Simulation summary

## CdI2-type silicon(IV) sulfide (P-3m1, no. 164), +2.25% uniaxial deformation along [11-20], cell otherwise fixed
PET-OMAD-S+D3(BJ) (machine-learned potential) results
strain-induced change in total energy: 5.357 meV per atom
uniaxial tensile stress (negative in compression): 4.483 GPa

## Na2TiTeO6 (R3), -2.4% biaxial strain in the (0001) plane
MACE-MPA-0 (machine-learned potential) results
strain-induced change in total energy: 12.54 meV per atom
average of the two in-plane principal stresses (tension taken as positive): -6.638 GPa

## Mg4ZnO5 (Immm), -1% biaxial strain in the (010) plane
DFT (PBEsol) results
strain-induced change in total energy: 2.100 meV per atom
average of the two in-plane principal stresses (tension taken as positive): -3.394 GPa

## MgAg2SnS4 (P-42m, no. 111), (001) biaxial strain, ε = -3%
r2SCAN+D3(BJ)-ATM results
strain-induced change in total energy: 7.056 meV per atom
average of the two in-plane principal stresses (tension taken as positive): -1.626 GPa

## AlSb (F-43m), -1.2% biaxial strain in the (001) plane
DFT (PBEsol) results
strain-induced change in total energy: 2.219 meV per atom
average of the two in-plane principal stresses (tension taken as positive): -1.001 GPa

## PtS (P42/mmc), +0.75% shear strain between [001] and [100]
LAK results
strain-induced change in total energy: 0.254 meV per atom
shear stress τ: 0.239 GPa

## anatase TiO2 (I41/amd), +1.6% uniaxial strain along [001]
DFT (LDA) results
strain-induced change in total energy: 0.910 meV per atom
uniaxial tensile stress (negative in compression): 1.664 GPa

## Ba2InO3F (P4/nmm, no. 129), +2% biaxial strain parallel to (001), zero out-of-plane strain
DFT (r2SCAN) results
strain-induced change in total energy: 9.084 meV per atom
average of the two in-plane principal stresses (tension taken as positive): 3.978 GPa

## β-gallium monosulfide, uniaxial strain ∥ [0001]: -0.75%
DFT (LDA) results
strain-induced change in total energy: 0.208 meV per atom
uniaxial tensile stress (negative in compression): -0.232 GPa

## RbHgScF6 (P312), +1.2% uniaxial strain along [11-20]
DFT (r2SCAN) results
strain-induced change in total energy: 0.209 meV per atom
uniaxial tensile stress (negative in compression): 0.300 GPa

## Mg5Se2Te3 (I-4m2, no. 119), uniaxial strain ∥ [001]: -0.8%
SevenNet-0 (machine-learned potential) results
strain-induced change in total energy: 0.165 meV per atom
uniaxial tensile stress (negative in compression): -0.209 GPa

## FrLi3S2 (P-3m1, no. 164), +2% biaxial strain parallel to (10-10), zero out-of-plane strain
r2SCAN+D4+SOC results
strain-induced change in total energy: 1.491 meV per atom
average of the two in-plane principal stresses (tension taken as positive): 0.342 GPa

## NaGeCl3 (R3c, no. 161), (0001) biaxial strain, ε = +0.75%
DFT (r2SCAN) results
strain-induced change in total energy: 0.154 meV per atom
average of the two in-plane principal stresses (tension taken as positive): 0.110 GPa

## SrSn4Se5 (Immm), -2% uniaxial strain along [010]
DFT (r2SCAN) results
strain-induced change in total energy: 4.828 meV per atom
uniaxial tensile stress (negative in compression): -2.853 GPa

## Ba3Sr4O7 (Immm, no. 71), -3.6% uniaxial deformation along [001], cell otherwise fixed
SevenNet-0 (machine-learned potential) results
strain-induced change in total energy: 10.06 meV per atom
uniaxial tensile stress (negative in compression): -4.717 GPa

## BaSrTe2 (P4/mmm, no. 123), +2% uniaxial deformation along [001], cell otherwise fixed
PET-OMat-S (machine-learned potential) results
strain-induced change in total energy: 3.215 meV per atom
uniaxial tensile stress (negative in compression): 1.194 GPa

## rhombohedral moly disulfide, under +3.6% shear between [1-100] and [0001]
GFN1-xTB (tight binding) results
remark: doubtful: it relaxed to a cell whose proportions differ from the given one's by over 8%
strain-induced change in total energy: 0.762 meV per atom
shear stress τ: 0.405 GPa

## MgCdSi2P4 (I-4, no. 82), (001) biaxial strain, ε = +1.2%
DFT (r2SCAN) results
strain-induced change in total energy: 1.766 meV per atom
average of the two in-plane principal stresses (tension taken as positive): 1.105 GPa

## KCuCl2 (I-42d, no. 122), (001) biaxial strain, ε = -1.5%
DFT (PBEsol) results
strain-induced change in total energy: 1.645 meV per atom
average of the two in-plane principal stresses (tension taken as positive): -0.734 GPa

## macedonite (lead(II) titanate), uniaxial strain ∥ [100]: +1%
DFT (PBEsol) results
strain-induced change in total energy: 0.486 meV per atom
uniaxial tensile stress (negative in compression): 1.278 GPa

## 4H-stannic sulfide, +4.5% biaxial strain parallel to (0001), zero out-of-plane strain
r2SCAN+D3(BJ) results
strain-induced change in total energy: 43.91 meV per atom
average of the two in-plane principal stresses (tension taken as positive): 6.229 GPa

## Ba2Er2O5 (C2/m, no. 12), (010) biaxial strain, ε = +2.25%
PET-OMat-S+D3(BJ) (machine-learned potential) results
strain-induced change in total energy: 6.190 meV per atom
average of the two in-plane principal stresses (tension taken as positive): 2.467 GPa

## K2NiF4-type calcium orthosilicate, (100) biaxial strain, ε = +2%
MACE-MPA-0 (machine-learned potential) results
strain-induced change in total energy: 8.001 meV per atom
average of the two in-plane principal stresses (tension taken as positive): 5.596 GPa

## Y4Au3Li (P4/mmm, no. 123), (001) biaxial strain, ε = -1.2%
PET-OMat-S (machine-learned potential) results
strain-induced change in total energy: 1.779 meV per atom
average of the two in-plane principal stresses (tension taken as positive): -0.993 GPa

## ScInS2 (R-3m, no. 166), -1.5% biaxial strain parallel to (0001), zero out-of-plane strain
DFT (r2SCAN) results
strain-induced change in total energy: 4.475 meV per atom
average of the two in-plane principal stresses (tension taken as positive): -2.018 GPa

## MgScPt (Cmcm, no. 63), (001) biaxial strain, ε = -1.5%
PET-OMat-S (machine-learned potential) results
strain-induced change in total energy: 4.568 meV per atom
average of the two in-plane principal stresses (tension taken as positive): -2.577 GPa

## InAl6N7 (R3m, no. 160), uniaxial strain ∥ [0001]: +1%
SevenNet-0+D3(BJ) (machine-learned potential) results
strain-induced change in total energy: 1.244 meV per atom
uniaxial tensile stress (negative in compression): 3.572 GPa

## MgZnO2 (R-3m, no. 166), under +1.8% shear between [0001] and [11-20]
DFT (r2SCAN) results
strain-induced change in total energy: 0.726 meV per atom
shear stress τ: 1.371 GPa

## K2CaSn2S4 (C2/m, no. 12), +3.6% biaxial strain parallel to (100), zero out-of-plane strain
DFT (PBEsol) results
strain-induced change in total energy: 11.75 meV per atom
average of the two in-plane principal stresses (tension taken as positive): 1.627 GPa

## Al3PSb2 (I-4m2), -3% biaxial strain in the (001) plane
DFT (r2SCAN) results
strain-induced change in total energy: 16.04 meV per atom
average of the two in-plane principal stresses (tension taken as positive): -3.380 GPa

## Cs4AuHCl2 (P2/m, no. 10), +1.5% uniaxial deformation along [010], cell otherwise fixed
PET-MAD-S 1.6 (machine-learned potential) results
strain-induced change in total energy: 0.652 meV per atom
uniaxial tensile stress (negative in compression): 0.297 GPa

## ZnCd2C3N6 (C2/m, no. 12), (010) biaxial strain, ε = +1%
r2SCAN+D3(BJ)-ATM results
strain-induced change in total energy: 1.766 meV per atom
average of the two in-plane principal stresses (tension taken as positive): 2.306 GPa